Computed values

SevenNet-l3i5+D3(BJ) (machine-learned potential) predicts that ZnAl₂GeO₆ (space group No. 164) has an elastic stiffness c44 of 29.26 GPa and a Voigt-Reuss-Hill Poisson ratio ν_VRH of 0.268.
r²SCAN predicts that Ag₄Au₅Zn (space group No. 10) has a mean bond length between the Zn site and its 12 nearest neighbours of 2.832 Å.
HSE predicts that Rh2AgCu3 (space group P4/mmm) (remark: doubtful) has a formation energy from the elements of 0.09 eV per atom.
mBJ gives KScSiSe₂S₂ (space group No. 4) a directionally averaged hole effective mass (harmonic mean) of 1.600 m_0.